With RPBE, we obtain for a Ru monomer at a triangular-microfacet B step of Ru(0001) with every third edge atom replaced by Zn (remark: the same calculation in r2SCAN+rVV10 missed its lab check on barriers; functionals disagree on its spin; the added element's arrangement is assumed) a hopping barrier on the upper terrace of 0.772 eV, a hopping barrier along the step's foot of 0.894 eV, a barrier for descending the step by a hop, from its upper edge of 0.667 eV, a Ehrlich-Schwoebel barrier by a hop (descent saddle less terrace saddle) of 0.207 eV, a barrier for descending the step by exchange, from its upper edge of 0.187 eV and a Ehrlich-Schwoebel barrier by exchange (descent saddle less terrace saddle) of -0.273 eV.

Calculations on a single Cu adatom at a B-type step on Cu(111) with Ru in every other edge site with r2SCAN+rVV10 (remark: this method missed its lab check on barriers; the added element's arrangement is assumed) yield a hopping barrier on the upper terrace of 0.050 eV, a hopping barrier along the step's foot of 0.444 eV, a barrier for descending the step by a hop, from its upper edge of 0.338 eV, a Ehrlich-Schwoebel barrier by a hop (descent saddle less terrace saddle) of 0.159 eV, a barrier for descending the step by exchange, from its upper edge of 0.008 eV and a Ehrlich-Schwoebel barrier by exchange (descent saddle less terrace saddle) of -0.171 eV.

Calculations on an Mo self-adatom at a close-packed step on Mo(110), Si impurities filling alternate edge positions with r2SCAN+rVV10 (remark: this method missed its lab check on barriers; the adatom is metastable, as it's lower once it enters or rearranges the surface; the slab's magnetism may be an artefact; the added element's arrangement is assumed) yield a hopping barrier on the upper terrace of 0.623 eV, a hopping barrier along the step's foot of 0.740 eV, a barrier for descending the step by a hop, from its upper edge of 1.609 eV, a Ehrlich-Schwoebel barrier by a hop (descent saddle less terrace saddle) of 1.726 eV, a barrier for descending the step by exchange, from its upper edge of 0.722 eV and a Ehrlich-Schwoebel barrier by exchange (descent saddle less terrace saddle) of 0.839 eV.

Calculations on a single Ir adatom at an A step (with a square microfacet), with Ge in every second site of its edge, of Ir(111) with RPBE (remark: the same calculation in r2SCAN+rVV10 missed its lab check on barriers; the adatom is metastable, as it's lower once it enters or rearranges the surface; it may sink or react before it hops; the added element's arrangement is assumed) yield a hopping barrier on the upper terrace of 0.299 eV, a hopping barrier along the step's foot of 1.007 eV, a barrier for descending the step by a hop, from its upper edge of 0.076 eV, a Ehrlich-Schwoebel barrier by a hop (descent saddle less terrace saddle) of -0.343 eV, a barrier for descending the step by exchange, from its upper edge of 0.076 eV and a Ehrlich-Schwoebel barrier by exchange (descent saddle less terrace saddle) of -0.343 eV.